Formula & System & Method & Remark & Core-level Zn 2p3/2 binding-energy shift (relative to the substrate's own line) [eV] & Initial-state part of the Zn 2p3/2 shift (relative to the substrate's own line) [eV] & Final-state (screening) part of the Zn 2p3/2 shift (relative to the substrate's own line) [eV] \\
\hline
wurtzite ZnO(10-10) fluorinated to 11.9 F/nm² & surface Zn atom (bonded to 2 F and O, and to Cl of the adsorbate; 1.2 Å below the adsorbate-free surface's top heavy atom) beside reacted ZrCl4 (split into Cl3F2Zr (with F2 from the slab, on O and Zn) and Cl (on Zn)), coverage 0.75 per nm² & r²SCAN ΔSCF on r²SCAN+rVV10 geometries & its lab check passed, but had no case like this; the surface is metastable, as it has a lower form; other products may be lower & 0.80 & 0.10 & 0.70 \\